First-principles data

[GGA-PBEsol] Al6P2AsSb3 (P3m1), +1.5% biaxial strain in the (11-20) plane: lowest optical-branch frequency at the BZ center (negative for an imaginary mode) = 34.42 cm⁻¹
[r²SCAN] Al2AuCuO4 (P-6m2, hexagonal), at a pressure of 4 GPa: lowest optical-branch frequency at the BZ center (negative for an imaginary mode) = 68.89 cm⁻¹
[PET-OMAD-S (machine-learned potential)] Cs4Pt2S2TeSe (Cm): lowest optical-branch frequency at the BZ center (negative for an imaginary mode) = 37.50 cm⁻¹
[r²SCAN] AgBi2CuSe4 (I-4, tetragonal), at a pressure of 4 GPa: lowest optical-branch frequency at the BZ center (negative for an imaginary mode) = -46.89 cm⁻¹
[r²SCAN] WMoIrCo (Pmmm), +2.4% biaxial strain in the (001) plane: lowest optical-branch frequency at the BZ center (negative for an imaginary mode) = 111.0 cm⁻¹
[HISS] EuPtSn2Si (I4mm): lowest optical-branch frequency at the BZ center (negative for an imaginary mode) = 73.83 cm⁻¹
[PET-MAD-S 1.6 (machine-learned potential)] AlAs6BiIn6 (R3m, rhombohedral): lowest optical-branch frequency at the BZ center (negative for an imaginary mode) = 21.23 cm⁻¹
[GGA-PBEsol] hexagonal GeMn3 (P63/mmc, hexagonal), uniaxial [0001] strain of -0.75%: lowest optical-branch frequency at the BZ center (negative for an imaginary mode) = 129.5 cm⁻¹
[optPBE-vdW] NbPt3 (Pm-3m, cubic): lowest optical-branch frequency at the BZ center (negative for an imaginary mode) = 95.70 cm⁻¹
[HISS] Ag2CdI4 (I-42m, tetragonal): lowest optical-branch frequency at the BZ center (negative for an imaginary mode) = 29.99 cm⁻¹
[GGA-PBEsol] CaCuAl (P-62m): lowest optical-branch frequency at the BZ center (negative for an imaginary mode) = 95.51 cm⁻¹, 300 K lattice-scattering resistivity in the basal plane = 14.93 uOhm cm, phonon-limited electrical resistivity ρc at 300 K = 16.48 uOhm cm, electron-phonon mass enhancement parameter λ = 0.306, electronic mean free path ℓ at 300 K = 9.717 nm
[SevenNet-0 (machine-learned potential)] CdMoN2 (P63/mmc, hexagonal): lowest optical-branch frequency at the BZ center (negative for an imaginary mode) = 52.98 cm⁻¹